DFT results

When H trapped at a vacancy in Ni (space group Fm-3m) (ferromagnetic) is calculated with PBEsol on rescaled RPBE geometries (remark: not checked against measurements), the log₁₀ cv for 50% H trapping at 100 °C (cv in vacancies per host atom) is -4.5, the log₁₀ cv for 50% H trapping at 400 °C (cv in vacancies per host atom) is -2.9 and the log₁₀ cv for 50% H trapping at 800 °C (cv in vacancies per host atom) is -2.2.
We ran PBEsol on rescaled r2SCAN geometries on vacancy-trapped hydrogen in aluminum (space group #225) (remark: not checked against measurements) and found that its log₁₀ cv for 50% H trapping at 100 °C (cv in vacancies per host atom) is -5.8, its log₁₀ cv for 50% H trapping at 400 °C (cv in vacancies per host atom) is -3.4 and its log₁₀ cv for 50% H trapping at 800 °C (cv in vacancies per host atom) is -2.2.
We ran r2SCAN+rVV10 on rescaled r2SCAN geometries on H trapped at a vacancy in V (space group Im-3m) (remark: not checked against measurements; run without spin, though r2SCAN would give the crystal moments) and found that its log₁₀ cv for 50% H trapping at 100 °C (cv in vacancies per host atom) is -5.5, its log₁₀ cv for 50% H trapping at 400 °C (cv in vacancies per host atom) is -3.2 and its log₁₀ cv for 50% H trapping at 800 °C (cv in vacancies per host atom) is -2.1.
When hydrogen trapped by the carbon vacancy in tantalum carbide (space group #225) is calculated with r2SCAN+rVV10 on rescaled r2SCAN geometries (remark: not checked against measurements), the log₁₀ cv for 50% H trapping at 100 °C (cv in vacancies per host atom) is -29.5, the log₁₀ cv for 50% H trapping at 400 °C (cv in vacancies per host atom) is -16.4 and the log₁₀ cv for 50% H trapping at 800 °C (cv in vacancies per host atom) is -10.4.
When vacancy-trapped hydrogen in zirconium (space group #194) is calculated with PBEsol on rescaled r2SCAN geometries (remark: not checked against measurements), the log₁₀ cv for 50% H trapping at 100 °C (cv in vacancies per host atom) is -3.1, the log₁₀ cv for 50% H trapping at 400 °C (cv in vacancies per host atom) is -1.9 and the log₁₀ cv for 50% H trapping at 800 °C (cv in vacancies per host atom) is -1.3.
When hydrogen trapped by the aluminum vacancy in intermetallic IrAl (space group #221) is calculated with PBEsol on rescaled r2SCAN geometries (remark: not checked against measurements; the real crystal is probably full of vacancies, unlike this ideal one), the log₁₀ cv for 50% H trapping at 100 °C (cv in vacancies per host atom) is -14.3, the log₁₀ cv for 50% H trapping at 400 °C (cv in vacancies per host atom) is -8.4 and the log₁₀ cv for 50% H trapping at 800 °C (cv in vacancies per host atom) is -5.7.
When hydrogen trapped by the silicon vacancy in iridium monosilicide (space group #62) is calculated with PBEsol on rescaled r2SCAN geometries (remark: not checked against measurements), the log₁₀ cv for 50% H trapping at 100 °C (cv in vacancies per host atom) is -14.6, the log₁₀ cv for 50% H trapping at 400 °C (cv in vacancies per host atom) is -8.0 and the log₁₀ cv for 50% H trapping at 800 °C (cv in vacancies per host atom) is -4.9.
We ran PBEsol on rescaled r2SCAN geometries on hydrogen trapped by the nitrogen vacancy in vanadium nitride (space group #187) (remark: not checked against measurements) and found that its log₁₀ cv for 50% H trapping at 100 °C (cv in vacancies per host atom) is -14.8, its log₁₀ cv for 50% H trapping at 400 °C (cv in vacancies per host atom) is -8.4 and its log₁₀ cv for 50% H trapping at 800 °C (cv in vacancies per host atom) is -5.5.
We ran PBEsol on rescaled r2SCAN geometries on vacancy-trapped hydrogen in palladium (space group #225) (remark: not checked against measurements; run without spin, though r2SCAN would give the crystal moments) and found that its log₁₀ cv for 50% H trapping at 100 °C (cv in vacancies per host atom) is -0.8, its log₁₀ cv for 50% H trapping at 400 °C (cv in vacancies per host atom) is -0.3 and its log₁₀ cv for 50% H trapping at 800 °C (cv in vacancies per host atom) is 0.0.
When hydrogen trapped by the nitrogen vacancy in tantalum nitride (space group #189) is calculated with r2SCAN+rVV10 on rescaled r2SCAN geometries (remark: not checked against measurements), the log₁₀ cv for 50% H trapping at 100 °C (cv in vacancies per host atom) is -11.3, the log₁₀ cv for 50% H trapping at 400 °C (cv in vacancies per host atom) is -6.7 and the log₁₀ cv for 50% H trapping at 800 °C (cv in vacancies per host atom) is -4.5.
We ran RPBE on rescaled r2SCAN geometries on H trapped at a vacancy in Ta (space group Im-3m) (remark: not checked against measurements) and found that its log₁₀ cv for 50% H trapping at 100 °C (cv in vacancies per host atom) is -5.2, its log₁₀ cv for 50% H trapping at 400 °C (cv in vacancies per host atom) is -3.1 and its log₁₀ cv for 50% H trapping at 800 °C (cv in vacancies per host atom) is -2.2.
We ran PBEsol on rescaled r2SCAN geometries on H trapped at a vacancy of N in ZrN (space group Fm-3m) (remark: not checked against measurements) and found that its log₁₀ cv for 50% H trapping at 100 °C (cv in vacancies per host atom) is -28.4, its log₁₀ cv for 50% H trapping at 400 °C (cv in vacancies per host atom) is -15.9 and its log₁₀ cv for 50% H trapping at 800 °C (cv in vacancies per host atom) is -10.2.